First-principles data

According to PBEsol ΔSCF on r2SCAN+rVV10 geometries, a C atom (in a molecule with no bond to the surface; bonded to H, O and C) of intact adsorbed MeCHO on amorphous SiO2 with 4.1 OH per nm² (coverage 0.69 per nm²) (remark: its lab check passed, but had no case like this; one small patch, and a learned potential made the glass; the surface is metastable, as it has a lower form; at best metastable, as a reacted form is lower; less sure, as electrons probably drifted into a level that the hole pulls down) has an EB(C 1s) (adsorbate-free surface E_vac = 0, calibrated to one experimental line) of 294.28 eV.